{"compound": "CsNa2Bi", "space_group": "Fm-3m", "method": "HSEsol", "atomic volume [Å³ per atom]": 33}
{"compound": "IrCo₂NiGa₄", "space_group": "R3̄m, no. 166", "method": "DFT (r2SCAN)", "a-axis length [angstrom]": 4.133, "unit-cell edge length c [angstrom]": 20.27, "density ρ [g/cc]": 10.76, "nearest-neighbor distance averaged over all atoms [angstrom]": 2.476}
{"compound": "FeCo₂Ni₉", "space_group": "P4/mmm, no. 123", "method": "DFT-LDA", "bulk modulus B_0 [GPa]": 254}
{"compound": "Cd₂HfTiO₆", "space_group": "R3, no. 146", "system": "-3% uniaxial strain along [0001]", "method": "DFT (PBEsol)", "conduction-band effective mass [m_e]": 0.81}
{"compound": "C₂H₃AgClN", "space_group": "P2₁/m, no. 11", "system": "at 4.5 GPa", "method": "SevenNet-l3i5+D3(BJ) (machine-learned potential)", "atomic volume [Å³ per atom]": 11}
{"compound": "YAg₄In", "space_group": "Cmmm, no. 65", "method": "PET-OMat-S (machine-learned potential)", "shear modulus (VRH average) [GPa]": 25.09, "modulus of elasticity (Hill average) [GPa]": 67.63, "isotropic Poisson ratio (VRH)": 0.348, "polycrystalline longitudinal sound velocity [km/s]": 3.625, "isotropic aggregate V_S [km/s]": 1.751, "θ_D from the mean sound velocity [K]": 210.8}
{"compound": "RbBiSTe", "space_group": "R3m", "method": "DFT (PBEsol)", "remark": "without LO-TO splitting", "highest-frequency Γ mode without LO–TO splitting [cm^-1]": 205}
{"compound": "AlIn₂N₂P", "space_group": "Imm2, no. 44", "method": "DFT (PBEsol)", "softest optical mode frequency at q = 0 (negative if unstable) [cm^-1]": 105.7}
{"compound": "MgV₂S₄", "space_group": "Pnnm, no. 58", "system": "on the lattice of MgNb2S4", "method": "hybrid DFT (HSE06)", "theoretical lowest direct band-gap energy E_dir [eV]": 0.720}
{"compound": "LiNiC₂O₆", "space_group": "R3̄, no. 148", "method": "WC", "remark": "doubtful: it includes the strain energy of another functional's geometry", "E_form [eV per atom]": -1.4}
{"compound": "LaY₃Hf₄O₁₄", "space_group": "R3̄m, no. 166", "system": "-1% biaxial strain in the (0001) plane", "method": "DFT (PBEsol)", "atomic volume [Å³ per atom]": 13}
{"compound": "IrTaO₄", "space_group": "P2/c, no. 13", "method": "DFT (r2SCAN)", "E_form [eV per atom]": -2.0}